{"formula": "CaPPd3", "sg": "Aea2, orthorhombic", "xc": "r²SCAN", "avg. Bader vol. (Ca) [Å^3]": 13.3, "avg. Bader vol. (Pd) [Å^3]": 20.3, "avg. Bader vol. (P) [Å^3]": 14.9}
{"formula": "Ba2O6TaTl", "sg": "I4/m, tetragonal", "xc": "r²SCAN", "avg. Bader vol. (Tl) [Å^3]": 14.5, "avg. Bader vol. (Ba) [Å^3]": 22.6, "avg. Bader vol. (Ta) [Å^3]": 8.9, "avg. Bader vol. (O) [Å^3]": 13.5}
{"formula": "AgF6IrRb", "sg": "C2, monoclinic", "xc": "r²SCAN", "avg. Bader vol. (Rb) [Å^3]": 27.7, "avg. Bader vol. (Ag) [Å^3]": 21.8, "avg. Bader vol. (Ir) [Å^3]": 12.4, "avg. Bader vol. (F) [Å^3]": 16.3}
{"formula": "Y4Ni4In", "sg": "C2/m", "xc": "r²SCAN", "avg. Bader vol. (Y) [Å^3]": 16.9, "avg. Bader vol. (Ni) [Å^3]": 21.9, "avg. Bader vol. (In) [Å^3]": 25.9}
{"formula": "Ba3CuS9U2", "sg": "Cm, monoclinic", "xc": "r2SCAN+rVV10", "avg. Bader vol. (Ba) [Å^3]": 27.7, "avg. Bader vol. (Cu) [Å^3]": 10.5, "avg. Bader vol. (U) [Å^3]": 17.6, "avg. Bader vol. (S) [Å^3]": 27.9}
{"formula": "BaCl6HgPa", "sg": "P-31c, trigonal", "xc": "r2SCAN+rVV10", "avg. Bader vol. (Ba) [Å^3]": 29.2, "avg. Bader vol. (Hg) [Å^3]": 44.6, "avg. Bader vol. (Pa) [Å^3]": 19.8, "avg. Bader vol. (Cl) [Å^3]": 35.9}
{"formula": "AgIn2Mg5Rh2", "sg": "P4/mbm, tetragonal", "xc": "r²SCAN", "avg. Bader vol. (Mg) [Å^3]": 6.9, "avg. Bader vol. (Rh) [Å^3]": 31.4, "avg. Bader vol. (Ag) [Å^3]": 35.1, "avg. Bader vol. (In) [Å^3]": 27.9}
{"formula": "Ag2Nb3Se6Te", "sg": "Amm2, orthorhombic", "xc": "r²SCAN", "avg. Bader vol. (Ag) [Å^3]": 23.4, "avg. Bader vol. (Nb) [Å^3]": 14.2, "avg. Bader vol. (Te) [Å^3]": 33.5, "avg. Bader vol. (Se) [Å^3]": 24.3}
{"formula": "F17Mn12O7", "sg": "P1, triclinic", "xc": "r2SCAN+U", "avg. Bader vol. (Mn) [Å^3]": 8.9, "avg. Bader vol. (O) [Å^3]": 13.7, "avg. Bader vol. (F) [Å^3]": 12.9}
{"formula": "Ca2Ga3MgPd4", "sg": "P-4m2, tetragonal", "xc": "r²SCAN", "avg. Bader vol. (Ca) [Å^3]": 14.1, "avg. Bader vol. (Mg) [Å^3]": 6.4, "avg. Bader vol. (Pd) [Å^3]": 25.1, "avg. Bader vol. (Ga) [Å^3]": 18.3}
{"formula": "HfRu2Y", "sg": "P4/mmm, tetragonal", "xc": "r²SCAN", "avg. Bader vol. (Y) [Å^3]": 14.1, "avg. Bader vol. (Hf) [Å^3]": 13.1, "avg. Bader vol. (Ru) [Å^3]": 22.6}
{"formula": "InSb3Zr2", "sg": "P-4m2, tetragonal", "xc": "r²SCAN", "avg. Bader vol. (Zr) [Å^3]": 16.1, "avg. Bader vol. (In) [Å^3]": 22.1, "avg. Bader vol. (Sb) [Å^3]": 29.9}